Compound & Space group & Case & Method & Result \\
\hline
WBaAs3 & C2/m, #12 & - & DFT (PBEsol) & DOS near E_F (about ±0.2 eV) 0.421 states/eV per atom \\
Sn2CuO3 & P4mm, #99 & -0.75% axial strain in the [110] direction & OFR2 & theoretical energy gap 0.00 eV \\
CuPtCe2Mg4 & Amm2, #38 & - & AM05 & DOS near E_F (about ±0.2 eV) 2.816 states/eV per atom; spin polarization near the Fermi level 72.39 %; largest local magnetic moment (spin contribution) 0.758 μ_B \\
GaAlNBi & Pmn2_1, #31 & (010) biaxial strain, ε = +1.2% & rev-vdW-DF2 & DOS near E_F (about ±0.2 eV) 0.311 states/eV per atom; strain energy 2.331 meV atom⁻¹; average in-plane stress (σ_xx + σ_yy)/2 (tensile > 0) 1.683 GPa \\
MnAl6Ga2 & P-62m & - & DFT-LDA & DOS near E_F (about ±0.2 eV) 0.348 states/eV per atom \\
V5Se2S2 & C2/m, #12 & (001) biaxial strain, ε = +1.2% & HSE12s & DOS near E_F (about ±0.2 eV) 0.407 states/eV per atom; strain energy 3.702 meV atom⁻¹; average in-plane stress (σ_xx + σ_yy)/2 (tensile > 0) 3.266 GPa \\
CH3SiNO & Pnma, #62 & - & HSE06+D3 & volume 13.2 Å3/atom \\
In2GaSe2S & P3m1 & +1.2% shear strain between [1-100] and [0001] & rev-vdW-DF2 & CBM effective mass 0.08 m₀ \\